Simulation summary

## bixbyite indium oxide (Ia-3), Y_In center, In site with 6 O ligands, mean bond length 2.19 Å, net spin moment 1 μB when the charge is +1 and 0 μB when it is 0
DFT-HSE06 results
remark: such values missed their lab check
effective phonon energy at charge +1, +1/0 configuration coordinate: 24 meV
reorganisation energy λ for q = 0, starting at the q = +1 equilibrium geometry: 1.32 eV
Huang–Rhys factor in charge state 0, starting from the geometry of charge state +1: 34
effective phonon energy at charge 0, +1/0 configuration coordinate: 36 meV
photoluminescence linewidth at 0 K for recombination of a conduction-band electron with the defect in charge state +1: 0.59 eV

## InGaZnO4 (P2/m), N on O's site next to Zn on Ga's site, with its cations ordered, on the O site with 2 Ga + 2 Zn neighbours at a mean 1.99 Å, net spin 2 μB at charge +2 and 1 μB at charge +1, in a metastable form at charge +2
DFT-r2SCAN results
remark: one charge is never the lowest (negative U); such values missed their lab check
effective phonon energy at charge +2, +2/+1 configuration coordinate: 20 meV
reorganisation energy λ for q = +1, starting at the q = +2 equilibrium geometry: 1.21 eV
Huang–Rhys factor in charge state +1, starting from the geometry of charge state +2: 47
effective phonon energy at charge +1, +2/+1 configuration coordinate: 22 meV

## monoclinic hafnium oxide (P21/c), Al_Hf–V_O center, 3-coordinate O site, mean O–Hf bond length 2.08 Å, spin-only moments 1 μB (charge +2) and 0 μB (charge +1), charge +1 in a higher-lying local minimum
DFT-r2SCAN results
remark: one charge would lose its carrier to a band; such values missed their lab check
effective phonon energy at charge +2, +2/+1 configuration coordinate: 19 meV
reorganisation energy λ for q = +1, starting at the q = +2 equilibrium geometry: 1.42 eV
Huang–Rhys factor in charge state +1, starting from the geometry of charge state +2: 42
effective phonon energy at charge +1, +2/+1 configuration coordinate: 30 meV
photoluminescence linewidth at 0 K for recombination of a conduction-band electron with the defect in charge state +2: 0.51 eV

## alpha-beryllium oxide, Li_Be center, M_tot = 2 μ_B at q = +1, M_tot = 1 μ_B at q = 0
DFT-r2SCAN results
remark: one charge would lose its carrier to a band; depends on the cell's size; such values missed their lab check
effective phonon energy at charge +1, +1/0 configuration coordinate: 59 meV
reorganisation energy λ for q = 0, starting at the q = +1 equilibrium geometry: 0.39 eV
Huang–Rhys factor in charge state 0, starting from the geometry of charge state +1: 3.2
effective phonon energy at charge 0, +1/0 configuration coordinate: 52 meV
photoluminescence linewidth at 0 K for recombination of a conduction-band electron with the defect in charge state +1: 0.52 eV

## α-Al2O3 (R-3c), interstitial N, net spin 1 μB at charge +2 and 2 μB at charge +1
DFT-r2SCAN results
remark: the same atoms are lower as another defect; a lower electronic state was found; such values missed their lab check
effective phonon energy at charge +2, +2/+1 configuration coordinate: 85 meV
reorganisation energy λ for q = +1, starting at the q = +2 equilibrium geometry: 5.44 eV
Huang–Rhys factor in charge state +1, starting from the geometry of charge state +2: 99
effective phonon energy at charge +1, +2/+1 configuration coordinate: 53 meV

## wurtzite GaN (P63mc), B on Ga's site next to Li on Ga's site, net spin 1 μB at charge +1 and 0 μB at charge 0, in a metastable form at charge +1
DD-r²SCAN results
remark: the same atoms are lower as another defect; such values missed their lab check
effective phonon energy at charge +1, +1/0 configuration coordinate: 36 meV
reorganisation energy λ for q = 0, starting at the q = +1 equilibrium geometry: 0.82 eV
Huang–Rhys factor in charge state 0, starting from the geometry of charge state +1: 17
effective phonon energy at charge 0, +1/0 configuration coordinate: 44 meV
photoluminescence linewidth at 0 K for recombination of a conduction-band electron with the defect in charge state +1: 0.48 eV

## hexagonal lanthanum oxide (P-3m1), O_i center, spin state with total moment 0 μB for defect charge +2 and 1 μB for defect charge +1, metastable form of the defect at charge +1
HISS results
remark: one charge is never the lowest (negative U); one vibration describes it poorly; such values missed their lab check
effective phonon energy at charge +2, +2/+1 configuration coordinate: 71 meV
effective phonon energy at charge +1, +2/+1 configuration coordinate: 22 meV

## α-quartz germanium dioxide, B_Ge center, spin state with total moment 2 μB for defect charge +1 and 1 μB for defect charge 0, metastable form of the defect at charge 0
DFT-r2SCAN results
remark: the same atoms are lower as another defect; such values missed their lab check
effective phonon energy at charge +1, +1/0 configuration coordinate: 18 meV
reorganisation energy λ for q = 0, starting at the q = +1 equilibrium geometry: 0.94 eV
Huang–Rhys factor in charge state 0, starting from the geometry of charge state +1: 30
effective phonon energy at charge 0, +1/0 configuration coordinate: 24 meV
photoluminescence linewidth at 0 K for recombination of a conduction-band electron with the defect in charge state +1: 0.47 eV

## ordered Hf0.5Zr0.5O2 (Pc), Y_Zr–V_O center, on the O sublattice with 1 Hf and 2 Zr neighbours, average bond length 2.11 Å, total magnetization 1 μB for q = +2 and 0 μB for q = +1
HISS results
remark: such values missed their lab check
effective phonon energy at charge +2, +2/+1 configuration coordinate: 29 meV
reorganisation energy λ for q = +1, starting at the q = +2 equilibrium geometry: 1.48 eV
Huang–Rhys factor in charge state +1, starting from the geometry of charge state +2: 42
effective phonon energy at charge +1, +2/+1 configuration coordinate: 31 meV
photoluminescence linewidth at 0 K for recombination of a conduction-band electron with the defect in charge state +2: 0.57 eV

## α-quartz silica (P3221), F_O–V_O center, spin state with total moment 0 μB for defect charge +3 and 1 μB for defect charge +2, metastable form of the defect at charge +3
DFT-r2SCAN results
remark: one charge is never the lowest (negative U); the pair isn't bound at some charges; an unsure charge correction; one vibration describes it poorly; such values missed their lab check
effective phonon energy at charge +3, +3/+2 configuration coordinate: 28 meV
Huang–Rhys factor in charge state +2, starting from the geometry of charge state +3: 69
effective phonon energy at charge +2, +3/+2 configuration coordinate: 42 meV

## zincblende gallium arsenide (F-43m), N_As–H_i center, spin state with total moment 1 μB for defect charge 0 and 0 μB for defect charge -1, metastable form of the defect at charge 0
HISS results
remark: one vibration describes it poorly; such values missed their lab check
effective phonon energy at charge 0, 0/-1 configuration coordinate: 17 meV
Huang–Rhys factor in charge state -1, starting from the geometry of charge state 0: 38
effective phonon energy at charge -1, 0/-1 configuration coordinate: 21 meV

## m-zirconia, N_O center, 3-coordinate O site, mean O–Zr bond length 2.09 Å, spin-only moments 1 μB (charge +4) and 0 μB (charge +3), charge +3 in a higher-lying local minimum
DFT-r2SCAN results
remark: it has rearranged away from the named sites; one charge is never the lowest (negative U); such values missed their lab check
effective phonon energy at charge +4, +4/+3 configuration coordinate: 35 meV
reorganisation energy λ for q = +3, starting at the q = +4 equilibrium geometry: 1.63 eV
Huang–Rhys factor in charge state +3, starting from the geometry of charge state +4: 30
effective phonon energy at charge +3, +4/+3 configuration coordinate: 51 meV
photoluminescence linewidth at 0 K for recombination of a conduction-band electron with the defect in charge state +4: 0.52 eV

## beta-gallium oxide, Fe_Ga–H_i center, Ga site with 6 O ligands, mean bond length 2.00 Å, net spin moment 4 μB when the charge is +2 and 5 μB when it is +1
DD-r²SCAN results
remark: the pair isn't bound at some charges; such values missed their lab check
effective phonon energy at charge +2, +2/+1 configuration coordinate: 42 meV
reorganisation energy λ for q = +1, starting at the q = +2 equilibrium geometry: 1.20 eV
Huang–Rhys factor in charge state +1, starting from the geometry of charge state +2: 24
effective phonon energy at charge +1, +2/+1 configuration coordinate: 44 meV
photoluminescence linewidth at 0 K for recombination of a conduction-band electron with the defect in charge state +2: 0.63 eV